Compound, Space group, System, Functional, Result
YAlO3(11-20) surface, R-3c, thickness t = 10.5 Å, r²SCAN, ionization energy 6.80 eV
Hf2Si2PI, P4mm, -, GGA-PBEsol, N(E) within ~0.4 eV of EF 0.286 states/eV per atom